| Formula | System | Method | Remark | Result |
|---|---|---|---|---|
| α-cristobalite SiO2(101) surface with 4.9 single silanol groups per nm² | band of the skeletal bend at CH bonded to two C and Hf (the 2nd highest in wavenumber of 3 such; 2 modes per cell) at the reacting site after the step O-H* + Hf(MeCp)2Me(OMe) → O-Hf(MeCp)2Me* + MeOH, 1.6 nm² per periodic cell | rev-vdW-DF2 | not checked against measurements; the product may have lower forms | I_IR per cell (E ⊥ surface) 0.2 km/mol |
| first intermediate in the aqueous cleavage of the Ti-N bond of TiF3-NHTi(OH)3 (a cluster model of the oxidised surface of a nitride of Ti) by H2O2 (keeping its O-O bond) | 3 further explicit waters, etchant at 1 mol/L, a path on which the metal first binds the new group; at this point: with the bond whole and a new group other than water on the metal | B3LYP-D4/C-PCM | - | Ti–N distance to the leaving group 2.147 Å |